Calculated properties

| Compound | Case | Theory | Remark | Result |
|---|---|---|---|---|
| Mo(PF$_3$)$_6$/SiH$_2$I$_2$ thermal ALD of MoSi$_2$ on Mo/Si-terminated tetragonal MoSi$_2$(110) | doses: 10 Pa for 2 s then 100 Pa for 10 s, with 5 s purges | a mean-field microkinetic model on r2SCAN+rVV10//rev-vdW-DF2 (worse than guessing on published processes) | this model missed its lab check; no growth of MoSi2; that may be false, as this functional puts deposition too far uphill | net number of Mo atoms deposited per unit area per cycle at 400 °C 0.00 atoms/nm²; net number of Si atoms deposited per unit area per cycle at 400 °C 0.00 atoms/nm² |
| Cp2MoCl2/H$_2$O$_2$ thermal ALD process for Mo on a Mo(110) surface | doses: 10 Pa for 2 s then 100 Pa for 10 s, with 5 s purges | a mean-field microkinetic model on optB88-vdW//rev-vdW-DF2 (worse than guessing on published processes) | this model missed its lab check; the precursor already loosens a ligand as it lands; the model has no sink for the precursor's carbon, so any that stays limits growth; saturation is unsure, as dense layers rebuild the surface; no growth of Mo, with solid MoO2 favoured; that may be false, as this functional puts deposition too far uphill | net number of Mo atoms deposited per unit area per cycle at 300 °C 0.00 atoms/nm²; net number of Mo atoms deposited per unit area per cycle at 400 °C 0.00 atoms/nm² |
| thermal ABC-type ALD of Mo$_5$Si$_3$ (A = MoOCl$_4$, B = SiHCl$_3$, C = H$_2$) on Si-terminated Mo$_5$Si$_3$(110) | doses: 10 Pa for 2 s then 100 Pa for 10 s then 100 Pa for 10 s, with 5 s purges | a mean-field microkinetic model on RPBE//rev-vdW-DF2 (worse than guessing on published processes) | this model missed its lab check; some by-products' volatility is assumed; saturation is unsure, as dense layers rebuild the surface; no growth of Mo5Si3, with solid MoCl2 favoured; that may be false, as this functional puts deposition too far uphill | net number of Mo atoms deposited per unit area per cycle at 100 °C 0.00 atoms/nm²; net number of Si atoms deposited per unit area per cycle at 100 °C -0.017 atoms/nm² |